Simulation summary

GGA-PBE gives trigonal HfGe2SiO8 [P3] (-1.2% biaxial strain in the (0001) plane) a cell parameter a of 5.338 Å, a lattice parameter c of 9.492 Å, a volumetric mass density of 3.402 g/cm³, a mean nearest-neighbour (NN) spacing of 1.715 Å, a min. Ge–1NN distance of 1.735 Å and a longest Ge bond length in the first coordination shell of 1.769 Å.
PBE+D3(BJ) predicts that orthorhombic Cd3Cu5 [Pmm2] (on the lattice of Cd3Zn5) has an average DOS within approximately ±0.2 eV of the Fermi level of 0.328 states/eV per atom.
PET-OMat-S (machine-learned potential) predicts that Ta6PtAl [Pm-3] has an incompressibility of 184 GPa.
r²SCAN gives orthorhombic BaCaZr2O6 [Cmmm] a ΔEf of -3.52 eV per atom.
r²SCAN predicts that orthorhombic CaLaAuSi3 [Amm2] (remark: doubtful) has an average DOS within approximately ±0.4 eV of the Fermi level of 0.354 states/eV per atom.
GGA-PBE predicts that ZnTe [F-43m] has a Voigt–Reuss–Hill shear modulus of 22.45 GPa, a VRH Young's modulus of 57.70 GPa, a second-order elastic constant C11 of 64.48 GPa, a second-order elastic constant C12 of 34.83 GPa and a second-order elastic constant C44 of 29.65 GPa. As measured, ZnTe (F-43m) has a shear modulus of 23.5 GPa, a Young's modulus of 60 GPa (polycrystal, 298 K), a C11 of 71.1 GPa (B3, single crystal, 295 K), a C12 of 40.7 GPa (300 K) and a C44 of 31.3 GPa (298 K).
GGA-PBEsol predicts that hexagonal Nb2ZrC [P63/mmc] has an average DOS within approximately ±0.2 eV of the Fermi level of 1.052 states/eV per atom.
GGA-PBE gives InMn2AlSn2 [P4mm] (spins alternating (110) planes) an average DOS within approximately ±0.4 eV of the Fermi level of 0.670 states/eV per atom, a highest spin magnetic moment among all atomic sites of 2.855 Bohr magnetons and an energy difference ΔE with respect to the ferromagnetically initialised state of 43.28 meV per Mn atom.
GGA-PBE predicts that a sheet of CrTaSe4 has an electron work function of 4.99 eV.
GGA-PBEsol gives MgPbHfTiO6 [Amm2] (at 6 GPa) an average volume per atom of 12.8 Å³/atom.
GGA-PBEsol gives orthorhombic Ti2N2O [Cmc21] (+0.5% uniaxial strain along [100]) a longest O bond length in the first coordination shell of 1.812 Å and a mean ε_trans of -0.218 %.
GGA-PBEsol gives monoclinic KCrAs2O7 [C2] (-3% biaxial strain in the (001) plane) (remark: doubtful: the cells may differ in a second way, such as a distortion that only some of them made, so their differences needn't come from the stated change) an average volume per atom of 17.5 Å³/atom.
LDA predicts that rock-salt vanadium monocarbide has a ΔEf of -0.54 eV per atom. As measured, it has a formation enthalpy of -102 kJ/mol (NaCl type, 298 K).
PET-MAD-S 1.6+D3(BJ) (machine-learned potential) predicts that Ba2SnPbO6 [Fm-3m] (+2% biaxial strain in the (001) plane, other dimensions held) has a lowest optical phonon frequency at Γ (imaginary shown as negative) of -100.9 cm-1.
GGA-PBE gives a sheet of GeSSe (remark: doubtful) a VBM depth below vacuum of 6.28 eV.
GGA-PBE predicts that Sr2RuO2S2 [Imm2] (+1% uniaxial strain along [001]) has a cell parameter a of 3.867 Å, a unit-cell edge length b of 4.604 Å, a lattice parameter c of 14.66 Å, a volumetric mass density of 4.739 g/cm³, a mean nearest-neighbour (NN) spacing of 2.326 Å and a min. O–1NN distance of 1.934 Å.
GFN1-xTB (tight binding) predicts that monoclinic SnSi2 [Cm] (+1.2% uniaxial strain along [100]) has a strain energy of 1.011 meV atom⁻¹ and a uniaxial stress σ (positive in tension) of 1.084 GPa.
vdW-DF-C09 gives Li3Bi [P63/mmc] (+2.4% uniaxial strain along [11-20]) a strain energy of 2.395 meV atom⁻¹ and a uniaxial stress σ (positive in tension) of 1.394 GPa.
PET-MAD-S 1.6 (machine-learned potential) predicts that BaSrCdAs2 [P3m1] has a Voigt–Reuss–Hill shear modulus of 20.31 GPa, a VRH Young's modulus of 52.27 GPa, a second-order elastic constant C11 of 71.85 GPa, a second-order elastic constant C12 of 33.63 GPa, a second-order elastic constant C13 of 25.88 GPa and a second-order elastic constant C33 of 57.59 GPa.
GGA-PBE gives B2 TiOs [Pm-3m] a volumetric mass density of 13.36 g/cm³, a mean nearest-neighbour (NN) spacing of 2.679 Å, a cell parameter a of 3.093 Å and an average distance from the Os site to its 8 nearest neighbors of 2.679 Å. Measurements on TiOs (Pm-3m) find a = 3.08 Å (CsCl).
GGA-PBE gives trigonal ScGa4AlN6 [P3m1] a volumetric mass density of 4.992 g/cm³, a mean nearest-neighbour (NN) spacing of 1.967 Å, a cell parameter a of 3.248 Å, a lattice parameter c of 15.84 Å and an average distance from the Sc site to its 4 nearest neighbors of 2.058 Å.
mBJ predicts that orthorhombic Hf3SiO8 [Immm] (-1.6% uniaxial strain along [010]) has a calculated lowest direct bandgap of 4.679 eV.
PET-OMat-S (machine-learned potential) gives Cu2Al2SbPCl2 [C2] (+0.8% biaxial strain in the (100) plane) a strain energy of 0.844 meV atom⁻¹ and an average in-plane stress (tensile positive) of 0.632 GPa.
LDA gives orthorhombic tin(II) sulfide (SnS) [Cmcm] (on the lattice of SnSe) a CBM effective mass of 0.15 m_0. In the lab, unstrained SnS (Pnma) shows an electron mass of 0.45 m_e (density-of-states, approximate).
AM05 predicts that monoclinic Hf3CN2 [C2/m] (C2/m order with 44% unlike pairs) (remark: doubtful: it includes the strain energy of another functional's geometry) has a ΔEf of -1.74 eV per atom.
GGA-PBE predicts that C15 ZrZn2 [Fd-3m] has an average DOS within approximately ±0.2 eV of the Fermi level of 1.304 states/eV per atom, a Voigt–Reuss–Hill shear modulus of 52.88 GPa, a VRH Young's modulus of 135.7 GPa, a second-order elastic constant C11 of 173.3 GPa, a second-order elastic constant C12 of 69.33 GPa and a second-order elastic constant C44 of 53.48 GPa.
GGA-PBE gives rhombohedral InBN2 [R3m] an average volume per atom of 10.8 Å³/atom.
GGA-PBEsol predicts that PbGe7 [P3m1] has an average DOS within approximately ±0.2 eV of the Fermi level of 0.148 states/eV per atom.
MEAM (force field) predicts that tetragonal MnCoNi6 [P4/mmm] (-0.8% biaxial strain in the (001) plane) has an average volume per atom of 11.1 Å³/atom.
MACE-MPA-0 (machine-learned potential) predicts that MgZnO2 [R-3m] has an energy relative to the P4/mmm phase of 8.24 meV atom⁻¹.
GGA-PBE predicts that MgZn3O4 [Pm] (+1.5% shear strain between [100] and [001]) has a mean nearest-neighbour (NN) spacing of 1.993 Å, a min. O–1NN distance of 1.979 Å and a longest O bond length in the first coordination shell of 2.018 Å.
EAM (force field) gives rhombohedral Ag3Cu3Al2 [R-3m] (-1.2% biaxial strain in the (0001) plane) an average volume per atom of 15.1 Å³/atom.